First-principles data

According to SOGGA, Al1 C2 Hf1 Nb2 (P63/mmc, no. 194) has an average DOS within approximately ±0.4 eV of the Fermi level of 0.294 states/eV per atom.

At the r2SCAN+D3(BJ)-ATM level, LiCa2RuO6 (I4/m) (+1.6% uniaxial strain along [110], other dimensions held) shows a calculated band-gap energy of 0.00 eV.

According to BEEF-vdW, Ag3 S4 Tl1 Zr1 (P-43m, no. 215) has a lowest Γ-point phonon frequency excluding acoustic modes (imaginary reported as negative) of 29.47 1/cm.

According to DD-r2SCANH, Al4 Ba1 O8 Sr1 (P-31m, no. 162) has a calculated Eg (direct) of 7.961 eV.

According to B1WC, Ag1 As2 Cu1 O4 (P1, no. 1) has a calculated Eg (direct) of 3.427 eV.

According to GGA-PBEsol, MoIr3Mn2 (C2/m) (remark: not the ground state; without LO-TO splitting) has a highest phonon wavenumber at q = 0 (without LO–TO splitting) of 257 1/cm.

At the SCAN level, Ga1 Se2 (P1, no. 1) (+2.4% uniaxial strain along [100]) (remark: doubtful) shows a harmonic mean of the directional hole effective masses of 1.439 mₑ.

According to LDA, Ge1 In4 Ti5 (P4/mmm, no. 123) has an average DOS within approximately ±0.2 eV of the Fermi level of 0.813 states/eV per atom.

At the WC level, F3 Ga1 H3 N1 (Aem2, no. 39) shows an average electron effective mass of 0.56 mₑ.

According to r²SCAN, Cd5Zn2Se2Te5 (R3m) (+2.4% uniaxial strain along [0001], other dimensions held) has a calculated Eg (direct) of 0.525 eV.

At the SevenNet-l3i5 (machine-learned potential) level, Fe3 Sc1 Ti2 (P4/mmm, no. 123) shows a lowest Γ-point phonon frequency excluding acoustic modes (imaginary reported as negative) of 107.5 1/cm.

At the HSE level, Hf1 In5 Ir1 (P4/mmm, no. 123) shows an average DOS within approximately ±0.2 eV of the Fermi level of 0.362 states/eV per atom.

According to r²SCAN, Cd1 S1 Zn1 Zr4 (P-1, no. 2) has an average DOS within approximately ±0.4 eV of the Fermi level of 0.817 states/eV per atom.

At the r²SCAN level, Mg3Sn5 (Pmmm) (on the lattice of In3Sn5) shows an average nearest-neighbor distance of 3.217 angstrom and a mean Mg-site bond distance (CN = 12) of 3.365 angstrom.

At the LDA level, Be2Br3I (Cm) shows a calculated band-gap energy of 4.84 eV.

At the HSE level, Ge1 Ir1 Ta1 (P-43m, no. 215) (remark: doubtful: it includes the strain energy of another functional's geometry) shows an enthalpy of formation of -0.47 eV atom⁻¹.

According to r²SCAN, Al2 Ba3 Ge1 Si1 (Imm2, no. 44) has an average DOS within approximately ±0.4 eV of the Fermi level of 0.417 states/eV per atom.

At the r²SCAN level, As4 Ge1 S8 (F-43m, no. 216) (at 4.5 GPa) shows a calculated Eg (direct) of 1.653 eV.

At the r²SCAN level, Bi1 In1 Sn1 (P-43m, no. 215) (on the lattice of AuSnBi) shows an average nearest-neighbor distance of 2.941 angstrom and a mean In-site bond distance (CN = 8) of 2.981 angstrom.

According to BEEF-vdW, ordered MoSe1.5Te0.5 (Cm, no. 8) has an average DOS within approximately ±0.4 eV of the Fermi level of 0.297 states/eV per atom.

At the non-SCC DFTB (tight binding) level, O2 Si1 (P21, no. 4) (+3% shear strain between [100] and [010]) shows an E(ε) − E(0) of 1.070 meV/atom and a shear stress τ of 0.825 GPa.

At the vdW-DF3-opt2 level, Ge2 H6 K1 Rb1 (Pm, no. 6) shows a volume per atom of 16.8 Å³/atom.

At the GGA-PBEsol level, Ga1 N1 O1 Zn1 (Pca21, no. 29) shows an enthalpy of formation of -1.06 eV atom⁻¹.

At the PET-MAD-S 1.6 (machine-learned potential) level, B6 Hf2 Mg1 (P6/mmm, no. 191) shows an arithmetic mean of the Voigt and Reuss shear moduli of 155.5 GPa, a Young's modulus E in the Hill approximation of 357.0 GPa, a second-order elastic constant C11 of 396.5 GPa, a second-order elastic constant C12 of 80.22 GPa, a second-order elastic constant C13 of 61.01 GPa and a second-order elastic constant C33 of 331.4 GPa.

According to GGA-PBEsol, Cd1 In1 La1 Se2 Te1 (Pm, no. 6) has an average electron effective mass of 0.27 mₑ.

At the MACE-MPA-0 (machine-learned potential) level, Co4 Fe1 Ga2 Mn1 (R3m, no. 160) (R3m order with 75% unlike pairs) shows a volume per atom of 11.9 Å³/atom.

At the GW (G₀W₀@r2SCAN) level, C2 F4 (P21/c, no. 14) shows a calculated band-gap energy of 8.85 eV.

At the r2SCAN+D3(BJ) level, Ge1 S1 Se9 Ti4 (Cm, no. 8) shows a volume per atom of 21.9 Å³/atom.

At the r²SCAN level, Nb1 O6 Pb1 Sn2 (P4mm, no. 99) shows a volume per atom of 14.6 Å³/atom.

At the GGA-PBEsol level, Al1 Co1 Fe1 Ga1 Hf2 Ni2 (Pmm2, no. 25) shows an average DOS within approximately ±0.2 eV of the Fermi level of 0.689 states/eV per atom, a spin polarization ratio near the Fermi energy of 12.91 % and a highest spin magnetic moment among all atomic sites of 0.751 μB.

According to r²SCAN, Cr1 Ti8 (I4/mmm, no. 139) has an average DOS within approximately ±0.2 eV of the Fermi level of 1.749 states/eV per atom.

At the LDA level, UCo2 (Fd-3m) (remark: doubtful: it includes the strain energy of another functional's geometry) shows an enthalpy of formation of -0.27 eV atom⁻¹.